Simulation summary

crystal; space group; system; theory; mean density of states in a window of roughly ±0.4 eV centred on E_F [states/eV per atom]
Ba3In3Ga2; P63/mmc; neutral In-on-Ga antisite, 32-atom cell; optPBE-vdW; 0.550